compound & system & functional & remark & result \\
\hline
amorphous HfO$_2$ surface bearing 6.7 OH groups per nm² & reaction Hf(NMe2)4 → HfC8H24N4(H)* (in which the surface's O-H bond parts, with what it took from the surface in brackets; Hf(NMe2)4 = tetrakis(dimethylamido)hafnium) at a full inhibitor layer of chlorotrimethylsilane (bound by SiMe3Cl + H* → SiC3H9* + HCl; 2.5 per nm²), 1.19 nm² cell, gas at 10 Pa & transition-state theory on r²SCAN+rVV10 & not checked against measurements; one patch of a glass that a learned potential made; with estimated vibrations & Arrhenius activation energy of the reaction from the adsorbed state at 250 °C 0.37 eV; log₁₀ of the Arrhenius prefactor for the surface reaction starting from the adsorbed state, in s⁻¹, at 250 °C 10.9; lg(k/s⁻¹) for the reaction starting from the adsorbed state, 250 °C 7.3; log10 of the site-normalized forward reaction rate in s⁻¹ at 250 °C, treating the reaction as irreversible -2.3 \\
clean Ru(0001) surface & reaction Hf(MeCp)2Me(OMe) → C14H19HfO* + H* (by C-H scission; Hf(MeCp)2Me(OMe) = methoxo(methyl)bis(methylcyclopentadienyl)hafnium) at a full inhibitor layer of (dimethylamino)trimethylsilane (bound by SiMe3(NMe2) → SiC5H14N* + ½ H2; 1.9 per nm²), 1.57 nm² cell, gas at 10 Pa & transition-state theory on rev-vdW-DF2//r²SCAN+rVV10 & not checked against measurements; an unconfirmed saddle; the inhibitors move aside, over an unknown barrier; with estimated vibrations & Arrhenius activation energy of the reaction from the adsorbed state at 250 °C 0.72 eV; lg(k/s⁻¹) for the reaction starting from the adsorbed state, 250 °C 3.5; common logarithm of the rate coefficient for the reverse process (per second) at 250 °C 10.0; lg of the reactive collision probability at the surface at 250 °C -10.8 \\
amorphous SiO$_2$ surface bearing 4.1 OH groups per nm² & reaction O-H* + Mo(cht)(CO)3 → O-Mo(CO)3(cht·H)* (Mo(cht)(CO)3 = tricarbonyl(cycloheptatriene)molybdenum) at a full inhibitor layer of bis(dimethylamino)dimethylsilane (bound by SiMe2(NMe2)2 + H* → SiC4H12N* + C2H7N; 2.1 per nm²), less one molecule per cell,, 1.45 nm² cell, gas at 10 Pa & transition-state theory on rev-vdW-DF2//r²SCAN+rVV10 & not checked against measurements; a lower path may exist; one patch of a glass that a learned potential made; the reference layer relaxed to a lower form; the slab has a lower form; with estimated vibrations & Arrhenius activation energy of the reaction from the adsorbed state at 250 °C 1.48 eV; lg(k/s⁻¹) for the reaction starting from the adsorbed state, 250 °C -1.7; common logarithm of the rate coefficient for the reverse process (per second) at 250 °C 5.5; log10 of the site-normalized forward reaction rate in s⁻¹ at 250 °C, treating the reaction as irreversible -9.6 \\
a-Si$_3$N$_4$ surface bearing 4.3 NH$_2$ groups and 4.3 NH groups per nm² & reaction N-H* + TiCl4 → N-TiCl3* + HCl at a full inhibitor layer of acetic acid (bound by AcOH + NH2* → C2H3O2* + NH3; 4.3 per nm²), less one molecule per cell,, 1.16 nm² cell, gas at 10 Pa & transition-state theory on ωB97M-V//r²SCAN+rVV10 & not checked against measurements; its edge-sharing tetrahedra may be unusually reactive; one patch of a glass that a learned potential made; the slab has a lower form; with estimated vibrations & Arrhenius activation energy of the reaction from the adsorbed state at 250 °C 1.40 eV; lg(k/s⁻¹) for the reaction starting from the adsorbed state, 250 °C -0.4; common logarithm of the rate coefficient for the reverse process (per second) at 250 °C 8.8; lg of the reactive collision probability at the surface at 250 °C -2.8 \\